Computed values

We ran AM05 on monoclinic Cu2HgSiTeS3 (space group Cm, #8) (remark: doubtful: it includes the strain energy of another functional's geometry) and found that its formation energy is -0.26 eV per atom.

When tetragonal Ba2MgS2I2 (space group I4/mmm, #139) is calculated with LDA, the electron effective mass is 0.47 electron masses.

When the (001) surface of LaPd2Au (space group Pmma) (20.5 Å film) is calculated with SOGGA, the density of states within about 0.2 eV of the Fermi level is 0.402 states/eV per atom.

We ran N12 on monoclinic Au2AsPO8 (space group C2, #5) (remark: doubtful: it relaxed to a cell whose proportions differ from the given one's by over 8%) and found that its volume is 15.6 Å³ per atom.

When orthorhombic WMo2Ge4Si2 (space group Fmm2, #42) is calculated with GGA-PBEsol, the density of states within about 0.4 eV of the Fermi level is 0.210 states/eV per atom.

When the (100) surface of orthorhombic ZrCoSi3 (space group Cmmm, #65) (5.7 Å thick) is calculated with GGA-PBEsol, the work function is 4.72 eV.

We ran SevenNet-0 (machine-learned potential) on rhombohedral Cu6Zn (space group R-3, #148) and found that its shear modulus (Hill average) is 32.19 GPa, its Young's modulus (Hill average) is 89.39 GPa, its elastic constant C11 is 186.0 GPa, its elastic constant C12 is 112.8 GPa, its elastic constant C13 is 103.8 GPa and its elastic constant C33 is 191.5 GPa.

When merenskyite (palladium ditelluride) is calculated with GGA-PBEsol, the density of states within about 0.4 eV of the Fermi level is 0.477 states/eV per atom.

We ran HSE06 on Ga substituting for vanadium in cubic CaPd3V4O12 (space group Im-3, #204) (1-in-8 replacement) and found that its density of states within about 0.4 eV of the Fermi level is 0.049 states/eV per atom, its spin polarisation near the Fermi level is 46.55 %, its net spin moment of the cell is 6 μB and its largest spin moment on one atom is 0.869 μB.

When orthorhombic MgAg2TeSe4 (space group Imma, #74) is calculated with HSE06, the density of states within about 0.4 eV of the Fermi level is 0.159 states/eV per atom.

We ran r²SCAN on Ta3NbC2N2 (space group P-6m2) and found that its lattice constant a is 2.993 Å and its lattice constant c is 11.48 Å.

We ran GGA-PBEsol on a neutral Cu-on-Ni antisite in orthorhombic Co2NiCu5 (space group Pmm2, #25) (32-site supercell) and found that its mean outward shift of the defect site's first shell of neighbours is 0.010 Å and its largest shift of a host atom is 0.013 Å.

We ran r²SCAN on tetragonal Y2SnS (space group I41/amd, #141) and found that its bulk modulus is 69 GPa.

When trigonal Sn2PtSe6 (space group P-31m, #162) is calculated with LDA (remark: doubtful: it relaxed to a cell whose proportions differ from the given one's by over 8%), the elastic constant C44 is 12.23 GPa and the Poisson's ratio (Hill average) is 0.303.

We ran mBEEF on Ir substituting for Ru in tetragonal TaRuRh2 (space group P4/mmm, #123) (1-in-8 replacement) and found that its density of states within about 0.4 eV of the Fermi level is 0.665 states/eV per atom.

When a two-dimensional (2D) nanosheet of rhombohedral AcFBrI (space group R3m, #160) (2-layer stack) is calculated with HSE06+D3(BJ) (remark: doubtful), the ionization energy is 7.25 eV.